hybrid DFT (HSE06) gives HfB2O5 (space group P21, No. 4) a calculated least direct gap of 6.20 eV and a calculated band gap with spin-orbit coupling of 6.17 eV.

In experiments on TiBr2 (CdI2 type, P-3m1), the density is 4.66 g/cm³ (X-ray diffraction). HSE06+D3 predicts that titanium dibromide (space group P63/mmc, No. 194) has a calculated least direct gap of 1.75 eV, a calculated band gap with spin-orbit coupling of 1.75 eV, a density of 4.83 g/cm³ and an energy above competing phases of 88 meV/atom.

hybrid DFT (HSE06) gives SnGeS2 (space group P21/c, No. 14) a calculated least direct gap of 1.71 eV.

hybrid DFT (HSE06) gives strontium bromide (space group Pbca, No. 61) a calculated least direct gap of 5.72 eV.

Measurements on Bi2GeTe4 (R-3m) find a band gap of 0.23 eV. hybrid DFT (HSE06) predicts that Bi2GeTe4 (space group R-3m, No. 166) has a calculated least direct gap of 1.03 eV.

hybrid DFT (HSE06) predicts that Se3S (space group P3121, No. 152) has a calculated least direct gap of 2.13 eV.

hybrid DFT (HSE06) gives GePo7O16 (space group C2/c) a calculated least direct gap of 3.28 eV.

hybrid DFT (HSE06) gives PbIn2O4 (space group Pnma) a calculated least direct gap of 3.42 eV.

hybrid DFT (HSE06) predicts that Zr4O5N2 (space group P1, No. 1) has a calculated least direct gap of 3.54 eV.

Experiment gives BeSiN2 (wurtzite, P63mc) a density of 3.24 g/cm³ (calculated from lattice parameters, X-ray). hybrid DFT (HSE06) gives beryllium silicon nitride (space group P-4m2, No. 115) a calculated least direct gap of 4.92 eV, a density of 3.29 g/cm³ and an energy above competing phases of 10 meV/atom.

hybrid DFT (HSE06) gives FeO(OH) (space group R3m) a calculated least direct gap of 3.65 eV.

hybrid DFT (HSE06) predicts that SrLa2Se2S2 (space group Fdd2) has a calculated least direct gap of 2.70 eV, a density of 5.41 g/cm³ and an energy above competing phases of 18 meV/atom.